First-principles data

1. cubic Cd1 Te4 Zn3 [P-43m]: Stillinger-Weber (force field) alloy formation enthalpy from the F-43m parent compounds CdTe and ZnTe 6.916 meV atom⁻¹